DFT results

optB88-vdW predicts that the neutral Zr self-interstitial in N₂Zr₃ (R3̄c, no. 167) (in the zirconium-rich limit, using a cell of 30 atoms) (remark: doubtful: it includes the strain energy of another functional's geometry) has a formation energy of 6.84 eV.

HSE06 gives a neutral N monovacancy in dititanium nitride (P3̄m1, no. 164) (in the nitrogen-rich limit, using a cell of 27 atoms) (remark: doubtful: it includes the strain energy of another functional's geometry) a formation energy of 4.28 eV.

HSE06 predicts that a neutral Hf vacancy in HfCo3Al2 (P-3m1) (36-atom cell, from the pure elements) (remark: doubtful: it includes the strain energy of another functional's geometry) has a formation energy of 3.60 eV.

SCAN gives a neutral Si interstitial in Ti3SiO8 (Pm) (24-atom cell, from the pure elements) (remark: doubtful: it includes the strain energy of another functional's geometry) a formation energy of 2.64 eV.

r²SCAN predicts that a neutral Sn monovacancy (site 1 of 6) in GeSi₃Sn₆ (R3m, no. 160) (30-atom host supercell, chemical potentials taken from the elemental phases) (remark: doubtful: a label or description may not fit the structure that was computed) has a formation energy of 2.79 eV.

HSE06 predicts that a neutral Al vacancy in RhCoZnAl (F-43m) (32-atom cell, from the pure elements) (remark: doubtful: it includes the strain energy of another functional's geometry) has a formation energy of -0.02 eV.

mBEEF gives a neutral Ge vacancy (next to 3 Te) in Ge2Bi2STe4 (R3m) (36-atom cell, from the pure elements) (remark: doubtful: it includes the strain energy of another functional's geometry) a formation energy of 0.51 eV.

PET-OMat-S (machine-learned potential) predicts that the neutral Bi self-interstitial in BiCoCuSn (P3m1, no. 156) (36-atom host supercell, chemical potentials taken from the elemental phases) (remark: doubtful: the cell, or its vacuum, may be too small for this result) has a formation energy of 1.96 eV.

GAM gives a neutral Co vacancy (next to 11 Co and 1 Rh) in RhCo8 (I4/mmm) (27-atom cell, Rh-rich) (remark: doubtful: it includes the strain energy of another functional's geometry) a formation energy of 2.40 eV.

PBEsol gives the neutral O interstitial in AgPt₂Sn₄ (R3̄m, no. 166) (28-atom host supercell, chemical potentials taken from the elemental phases) a formation energy of -1.10 eV.

HSE06 gives a neutral S-on-Se antisite in a sheet of SSeSn (24-atom host supercell, chemical potentials taken from the elemental phases) a formation energy of -0.06 eV.

HSE06 predicts that a neutral Ti monovacancy in NScSnTi (P6₃mc, no. 186) (32-atom host supercell, chemical potentials taken from the elemental phases) (remark: doubtful: it includes the strain energy of another functional's geometry) has a formation energy of 2.18 eV.

MACE-MPA-0 (machine-learned potential) predicts that the neutral Sc self-interstitial in BiSbSc₂Te₆ (Cm, no. 8) (30-atom host supercell, chemical potentials taken from the elemental phases) (remark: doubtful: it includes the strain energy of another functional's geometry) has a formation energy of -2.46 eV.

r²SCAN predicts that the neutral N self-interstitial in Hf₄N₂Zn (P2₁/m, no. 11) (28-atom host supercell, chemical potentials taken from the elemental phases) (remark: doubtful) has a formation energy of -1.56 eV.

TM gives a neutral Cu-on-Ir antisite in IrAgCu6 (P4/mmm) (32-atom cell, from the pure elements) (remark: doubtful: it includes the strain energy of another functional's geometry) a formation energy of -0.55 eV.

LDA gives a neutral O monovacancy (2-fold site) in K₃Mo₂NaO₈ (P3̄m1, no. 164) (42-atom host supercell, chemical potentials taken from the elemental phases) (remark: doubtful: it includes the strain energy of another functional's geometry) a formation energy of 4.98 eV.

r²SCAN gives a neutral Te monovacancy in Sc₂SeTe (R3̄m, no. 166) (28-atom host supercell, chemical potentials taken from the elemental phases) a formation energy of 3.59 eV.

HSE06 gives the neutral Li interstitial in F₆K₃Zn (I4/m, no. 87) (30-atom host supercell, chemical potentials taken from the elemental phases) (remark: doubtful: it includes the strain energy of another functional's geometry) a formation energy of -6.06 eV.

HSE06 predicts that a neutral Al vacancy in Ba2MgAl2As4 (C2/m) (36-atom cell, from the pure elements) (remark: doubtful: it includes the strain energy of another functional's geometry) has a formation energy of 2.38 eV.

LDA gives a neutral As vacancy (site 1 of 4) in Ga2PAs (P1) (32-atom cell, from the pure elements) (remark: doubtful: it includes the strain energy of another functional's geometry) a formation energy of 3.44 eV.

PBEsol predicts that a neutral Y monovacancy in Al₂LaY (Fm3̄m, no. 225) (32-atom host supercell, chemical potentials taken from the elemental phases) (remark: doubtful) has a formation energy of 2.50 eV.

BEEF-vdW predicts that the neutral N interstitial in AlCo₃Ga₂ (P4/mmm, no. 123) (24-atom host supercell, chemical potentials taken from the elemental phases) (remark: doubtful: it includes the strain energy of another functional's geometry) has a formation energy of 2.79 eV.

SCAN+rVV10 gives a neutral C monovacancy (site 5 of 6) in C₆Nb₂Ta₃Ti (P1, no. 1) (24-atom host supercell, chemical potentials taken from the elemental phases) (remark: doubtful: it includes the strain energy of another functional's geometry) a formation energy of 0.67 eV.

AM05 predicts that a neutral Fe-on-La antisite in FeLa₂O₆Zn (R3̄, no. 148) (40-atom host supercell, chemical potentials taken from the elemental phases) (remark: doubtful: it includes the strain energy of another functional's geometry) has a formation energy of 7.90 eV.

r²SCAN predicts that a neutral S vacancy in NaZnSO4F (C2/c) (32-atom cell, from the pure elements) has a formation energy of 14.11 eV.

r²SCAN gives a neutral Fe monovacancy (next to 4 Co and 4 Fe) in CoFe₃Mn (I4mm, no. 107) (25-atom host supercell, chemical potentials taken from the elemental phases) (remark: doubtful: it includes the strain energy of another functional's geometry) a formation energy of 2.51 eV.

PBEsol gives a neutral Al-on-Sb antisite (next to 1 Al and 3 In) in Al₂InPSb₂ (P3m1, no. 156) (54-atom host supercell, chemical potentials taken from the elemental phases) a formation energy of 1.11 eV.

PET-MAD-S 1.6 (machine-learned potential) predicts that a neutral Ga monovacancy (site 6 of 6) in As₄Ga₆InP₃ (P1, no. 1) (28-atom host supercell, chemical potentials taken from the elemental phases) has a formation energy of 3.97 eV.

MACE-MPA-0 (machine-learned potential) predicts that a neutral Ge monovacancy (site 8 of 11) in Ge₁₁Si₅ (Cm, no. 8) (in the germanium-rich limit, using a cell of 48 atoms) (remark: doubtful: a label or description may not fit the structure that was computed) has a formation energy of 1.98 eV.

r²SCAN gives a neutral Ir-on-Sc antisite in HfIr₉Sc₂ (P4/mmm, no. 123) (24-atom host supercell, chemical potentials taken from the elemental phases) a formation energy of 2.25 eV.

PBEsol gives a neutral Ag monovacancy (site 1 of 2) in silver antimony telluride (P3̄m1, no. 164) (36-atom host supercell, chemical potentials taken from the elemental phases) a formation energy of 0.47 eV.

PET-OMat-S (machine-learned potential) gives a neutral Ni-on-Pt antisite in Ni₂PdPtSi₂ (P4mm, no. 99) (24-atom host supercell, chemical potentials taken from the elemental phases) a formation energy of 0.74 eV.